Calculated properties

crystal & case & method & d$_{min}$(Mn-Cu) [Å] & QTAIM (Bader) atomic charge of the Mn solute [e] & extra boundary-normal displacement of the grains compared with the clean boundary (positive = expansion) [Å] & manganese solute magnetic moment [μ_B] \\
\hline
fcc Cu Σ7(321)[$\bar{1}$11] symmetric tilt GB with Mn solute & substitutional at Cu site, 1.05 solute atoms/nm² & r2SCAN & 2.53 & 0.80 & 0.03 & 4.12 \\